Simulation summary

CaZr2OsCu2 (P-3m1) by r2SCAN meta-GGA → calculated electronic band gap 0.00 eV
orthorhombic Ba3InO3N (Pmn21) by r²SCAN+rVV10 → magnetization M 0.00 μ_B/atom
tetragonal FeVO4 (I41md), transition: Néel by PBE+U linear response, mean field → T_N^MFA (linear response) 281 K
orthorhombic ScRhAs (Pnma) by r2SCAN meta-GGA → bulk modulus B 155 GPa
MoNICl2 (P-1) by r²SCAN+D4 → magnetization M 0.00 μ_B/atom
triclinic RbK2As7 (P-1) by r²SCAN+rVV10 → average volume per atom 32.2 Å³/atom
hexagonal close-packed Re, no spin by r2SCAN meta-GGA → bulk modulus B 388 GPa; vs observed: Re (P63/mmc): bulk modulus 368 GPa
rhombohedral MgCdTe2 (R3m) by HSE06 hybrid DFT → calculated direct band gap 2.16 eV
hexagonal Ta2V3Be (P63/mmc) by r2SCAN meta-GGA → E_form -0.06 eV per atom
monoclinic BeCO3·H2O (Cc) by DD-r²SCANH → difference between the lowest direct and fundamental band gaps (E_dir − Eg) in DD-r2SCANH 0.15 eV
tetragonal MnNi3Ge (P4/nmm) by DFT (PBE) → largest atom-resolved magnetic moment 2.92 Bohr magnetons, spontaneous magnetization 0.00 T, magnitude of the spin polarisation P at the Fermi energy 0.0 %, energy advantage of parallel spin alignment over the best alternative arrangement -456 meV per magnetic atom
rhombohedral HfZrO2S2 (R-3m) by r²SCAN+rVV10 → calculated electronic band gap 1.30 eV